First-principles data

r2SCAN run on europium dicarbide (EuC2) (I4/mmm, No. 139), (101) surface, outermost layer a half-occupied layer of Eu, subsurface C finished: shift of the outer Eu atoms toward the vacuum, relative to the slab midplane = 0.10 Å
r2SCAN+rVV10 with HSE06 band edges run on BaMg2P2 (P-3m1, No. 164), oxygen atom occupying a phosphorus lattice site finished: (0/+1) level relative to the valence band maximum = 1.76 eV, (0/+1) level's depth below the conduction band minimum = 0.03 eV
r2SCAN with HSE06 band edges run on Ga4AsP3 (P-43m), C on As's site finished: (−1/0) level relative to the valence band maximum = 0.05 eV, (−1/0) level's depth below the conduction band minimum = 1.89 eV
r2SCAN+rVV10 with HSE06 band edges run on Ag2GeTe2S (Cmc2_1, No. 36), hydrogen interstitial, defect formation energy minimized over growth conditions finished: defect formation energy at mid-gap = 1.35 eV
r2SCAN run on HoNiAl2 (Cmcm), (010) surface, ending in Ho over 2 Al finished: E_vac − EF = 2.77 eV
r2SCAN with HSE06 band edges run on PbAs2O6 (P-31m, No. 162), manganese atom occupying an arsenic lattice site, defect formation energy minimized over growth conditions (remark: further charges may be stable) finished: energy of formation for net charge +2 with the electron chemical potential at the VBM = 1.99 eV, energy of formation for net charge -1 with the electron chemical potential at the VBM = 1.67 eV, energy of formation for net charge -2 with the electron chemical potential at the VBM = 4.70 eV
r2SCAN+U+rVV10 run on manganese(IV) carbonate (Mn(CO3)2) (R-3, No. 148) finished: E_above_hull = 59 meV/atom, D_calc = 3.23 g/cm³
r2SCAN run on D022-TiGa3 (I4/mmm, No. 139), (112) surface, outermost layer TiGa3, subsurface TiGa3 finished: shift of the outer Ti atoms toward the vacuum, relative to the slab midplane = -0.12 Å
r2SCAN+rVV10 with HSE06 band edges run on pyrite-type MgTe2 (Pa-3), Br on Te's site, in the growth that favours it most finished: defect formation energy at mid-gap = 1.16 eV
r2SCAN run on cubic indium sesquioxide, gallium atom occupying an indium lattice site next to a carbon atom occupying an oxygen lattice site (remark: C_O–Ga_In(+6) may not be converged; C_O(+6) may not be converged) finished: Eb (C_O[+6] + Ga_In[0] ⇌ (C_O–Ga_In)[+6], isolated defects minus complex) = 1.67 eV
r2SCAN run on polar orthorhombic hafnium dioxide (Pca2_1, No. 29), tungsten atom occupying a hafnium lattice site finished: metastable (−2/−1) level relative to the valence band maximum = 4.32 eV, metastable (−3/−2) level relative to the valence band maximum = 4.25 eV
r2SCAN run on elemental silver (Ag) (Fm-3m, No. 225), dilute Mg solute (remark: it replaces Ag) finished: heat of solution ΔH_sol from the pure element = -0.49 eV, enthalpy of solution at saturation = 0.03 eV, solute misfit volume = 0.7 Å³ per solute atom, maximum binding energy between the solute and a neighbouring vacancy = 0.00 eV